First-principles data

| Crystal | Space group | System | Theory | Calculated E_gap [eV] |
|---|---|---|---|---|
| tetragonal GaBAs2 | P-4m2 | +2.4% isotropic strain within the (001) plane | DFT (PBEsol) | 0.54 |